r²SCAN+SOC run on Hf3Zr4TaN8 in R-3m, Sc substituting for Zr (site 1 of 2), 1 in 8 finished: electronic density of states near the Fermi level (within about 0.4 eV) = 0.311 states/eV per atom
HISS run on V2Ru3 in I4/mmm finished: electronic density of states near the Fermi level (within about 0.4 eV) = 0.421 states/eV per atom
rVV10 run on V2Pt2S3Se5 in No. 8, P replacing S (site 2 of 3), 1/6 substitution (remark: doubtful: it relaxed to a cell whose proportions differ from the given one's by over 8%) finished: electronic density of states near the Fermi level (within about 0.4 eV) = 0.452 states/eV per atom, spin polarization near the Fermi level = 40.37 %, total spin moment per cell = 2.929 μB, max. atomic spin moment ms = 0.996 μB
optB88-vdW run on In2AlPAs2 in No. 164 finished: electronic density of states near the Fermi level (within about 0.4 eV) = 0.457 states/eV per atom
DFT-LDA run on TiPdGe in No. 187, neutral Ti-on-Pd antisite defect, cell size N_atoms = 36 finished: electronic density of states near the Fermi level (within about 0.4 eV) = 0.727 states/eV per atom
vdW-DF3-opt2 run on Ca2PdIn in No. 123 finished: electronic density of states near the Fermi level (within about 0.4 eV) = 0.544 states/eV per atom
AM05 run on B19 TiPd in Pmma, Co substituting for Pd, 25% Co finished: electronic density of states near the Fermi level (within about 0.4 eV) = 1.147 states/eV per atom
WC run on FeB-type TiB finished: electronic density of states near the Fermi level (within about 0.4 eV) = 0.554 states/eV per atom
GGA-PBEsol run on WCrMn4 in No. 216, neutral Cr-on-W antisite defect, cell size N_atoms = 24 finished: electronic density of states near the Fermi level (within about 0.4 eV) = 1.378 states/eV per atom
HSE run on Ca4Ir in Pm-3m finished: electronic density of states near the Fermi level (within about 0.4 eV) = 0.508 states/eV per atom
HSE run on FeCo2S4 in I41/amd, Cr substituting for Fe, 1 in 4 (remark: doubtful: the cells may be in different spin or electronic states, so their differences needn't come from the stated change) finished: electronic density of states near the Fermi level (within about 0.4 eV) = 0.326 states/eV per atom
GGA-PBEsol run on Nb5Cu4Si4 in I4/m, Ge substituting for Si, 1 in 12 (remark: doubtful: the cell isn't fully relaxed) finished: electronic density of states near the Fermi level (within about 0.4 eV) = 0.340 states/eV per atom
GAM run on WPt8 in No. 139, Pd replacing Pt (next to 10 Pt and 2 W), 1/24 substitution finished: electronic density of states near the Fermi level (within about 0.4 eV) = 0.855 states/eV per atom
r²SCAN run on Zr6AuSn in Pm-3 finished: electronic density of states near the Fermi level (within about 0.4 eV) = 0.797 states/eV per atom
BEEF-vdW run on Pt2SSe2Te in No. 6, neutral Se self-interstitial, cell size N_atoms = 24 finished: electronic density of states near the Fermi level (within about 0.4 eV) = 0.282 states/eV per atom
rev-vdW-DF2 run on Ca3MgPd8 in No. 8 finished: electronic density of states near the Fermi level (within about 0.4 eV) = 0.539 states/eV per atom